DFT results

With harmonic transition-state theory on r2SCAN+rVV10//rev-vdW-DF2, we obtain for the elementary step CH₃NHC* + * → CH₃NC* + H* on Ir(111) (remark: the same calculation in rev-vdW-DF2 missed its lab check on barriers) a log10 of the forward rate constant in s⁻¹ (200 °C) of 0.1, a log10 of the forward rate constant in s⁻¹ (300 °C) of 2.1, a log10 of the forward rate constant in s⁻¹ (400 °C) of 3.6 and a log10 of the backward rate constant in s⁻¹ (300 °C, per site at unit coverages) of 3.2.
With r²SCAN, we obtain for an In atom (bonded to 6 O; 3.24 Å from the defect) at interstitial H (charge -1; as a hydroxyl; nearest metals Zn at 2.4 Å, Zn at 2.5 Å, Zn at 2.7 Å, In at 3.2 Å and Ga at 3.3 Å) in a-InGaZnO₄ at a low density of 5.53 g/cm³ (remark: such values missed their lab check, which had only other elements; a learned potential made the glass; it may ionize in a larger cell; metals trap two of the electrons, and in HSE06 such forms are almost never as stable as charge +1; includes a lasting rearrangement of the glass) a quadrupole coupling C_Q of ¹¹⁵In of -145 MHz and a field-gradient asymmetry η of 0.64.
Calculations on the gas-phase reaction GeEtCl3 → GeHCl3 + C2H4 with CCSD(T)//PBE0-D3(BJ) (remark: not checked against measurements) yield a reaction enthalpy at 298 K of 141.1 kJ/mol.
With r²SCAN, we obtain for V_O–2H complex near the interface of a-HfO₂ on a-InGaZnO₄ (5.7 Å from interface 1 on the amorphous HfO₂ side) (remark: one site in one model; one charge is only metastable; the same calculation in HSE06 missed its lab check) a transition level above valence band of amorphous InGaZnO4 (+2/0) of 2.80 eV.
Calculations on thermally driven Mo ALD on the Mo(321) substrate with dicarbonyl(cyclopentadienyl)nitrosylmolybdenum dosed first, O₂ second and H₂ third (doses: 10 Pa for 2 s then 100 Pa for 10 s then 100 Pa for 10 s, with 5 s purges) with a mean-field microkinetic model on optB88-vdW//rev-vdW-DF2 (worse than guessing on published processes) (remark: this model missed its lab check; every site acts as a step edge in the model; the model has no sink for the precursor's carbon, so any that stays limits growth; saturation is unsure, as dense layers rebuild the surface) yield a lowest temperature of the ALD window (scanned from 50 to 400 °C) of 325 °C.
With r2SCAN-D4//ωB97X-D3(BJ), we obtain for the gas-phase electron-impact dissociative ionization e + POCl → PO⁺ + Cl + 2e (remark: not checked against measurements) a thermochemical threshold energy at 0 K of 12.45 eV.
With r2SCAN with semicore states, we obtain for an In atom (bonded to 5 O at 2.04 to 2.29 Å) in amorphous In-Ga-Zn-O (In:Ga:Zn = 3:1:2) (pristine structure from quench run 2) (remark: such values missed their lab check, which had only other elements; a learned potential made the glass) a quadrupole coupling C_Q of ¹¹⁵In of 226 MHz.
With r2SCAN + T-matrix and Boltzmann transport, we obtain for Co(Al) in aluminum nitride (q = -1, 3 unpaired e⁻, directional avg., excl. free-carrier scattering) (remark: this method missed its lab check on dopants that give free carriers; the defect's scattering is probably a little low; leaves out scattering by the defect's spin or reorientation) a lattice thermal conductivity at 300 K (1e17 defects/cm³) of 344 W/(m K), a lattice thermal conductivity at 300 K (1e18 defects/cm³) of 336 W/(m K), a lattice thermal conductivity at 300 K (1e19 defects/cm³) of 289 W/(m K), a lattice thermal conductivity at 300 K (1e20 defects/cm³) of 168 W/(m K) and a lattice thermal conductivity at 300 K (1e21 defects/cm³) of 64.8 W/(m K).
Calculations on Ni in place of one Si atom 4.6 Å below the Si-terminated NiSi2(111) surface with rev-vdW-DF2 (remark: this method missed its lab check on pure metals) yield a substitution energy (Ni taken from ferromagnetic solid Ni, Si returned to solid Si) of -0.46 eV.
Calculations on N migration by the vacancy mechanism in β-Ga2O3 (C2/m) (path: the lowest for long-range travel along one line, on O's site, paired with a vacancy of O, charge +1) with GGA-PBEsol (remark: not checked against measurements) yield a migration barrier of 2.26 eV.
Calculations on the removal of one surface atom as SiF2(g) on silicon (111) surface, fully hydrogen-terminated with one H per top Si atom, after adsorbing 3.5 HF per nm² (1.15 nm² slab cell) with rev-vdW-DF2//r2SCAN+rVV10 (remark: not checked against measurements; a rebuilt layer, which a real surface needn't reach; an upper bound) yield a removal energy (at the easiest site found, with any ligands taken from the surface) of 2.00 eV.
Calculations on a HfSe₂ monolayer on a polar CuInP₂Se₆ monolayer (√3×√3 on 1×1 cells, rotated by 30°, the polar layer strained to fit, as the polar layer's dipole switches from away from HfSe2 to toward it) with HSE06 on r2SCAN+rVV10 geometries (remark: not checked against measurements) yield a change in the valence band offset (HfSe2's edge minus the polar layer's) of -0.336 eV, a change in the conduction band offset (HfSe2's edge minus the polar layer's) of -0.359 eV and a change in the mean electrostatic potential at HfSe2's atoms relative to the polar layer's of 0.342 V.
With LAK on r2SCAN geometries, we obtain for an O atom (bonded to 1 In and 2 Ga at 1.86 to 2.22 Å) in amorphous In-Ga-Zn-O (In:Ga:Zn = 1:3:2) (pristine structure from quench run 4) (remark: such values missed their lab check; a learned potential made the glass) a quadrupole coupling C_Q of ¹⁷O of 5.34 MHz.
Calculations on Mn(Ga) in gallium(III) nitride (growth conditions chosen to minimise the dopant's formation energy, chemical potentials of -0.39 eV (Mn) and -0.27 eV (Ga) referenced to the elements) with r2SCAN with HSE06 band edges (remark: not checked against measurements) yield a formation energy with Fermi level at valence band top (charge +2) of -0.84 eV, a formation energy with Fermi level at valence band top (charge +1) of 0.08 eV, a formation energy with Fermi level at valence band top (charge 0) of 1.44 eV, a formation energy with Fermi level at valence band top (charge -1) of 3.40 eV and a formation energy with Fermi level in mid gap of 1.44 eV.
With ωB97M-V//ωB97X-D3(BJ), we obtain for the gas-phase dissociative electron attachment e⁻ + Rh(hfac)(C2H4) → Rh(hfac)⁻ + C2H4 (hfac: hexafluoroacetylacetonato) (remark: not checked against measurements; spin-contaminated) a thermochemical threshold energy at 0 K of 0.13 eV.
With HSE, we obtain for O_i in a TaN(001)/a-SiO₂/TaN(001) stack with 4.0 extra O atoms/nm² (3.3 angstrom beneath interface no. 1 within the electrode, 8.0×10¹³ per square centimetre) (remark: one site in one model; not checked against measurements) a formation energy at the electrode's Fermi level (against O2 molecules) of -0.70 eV.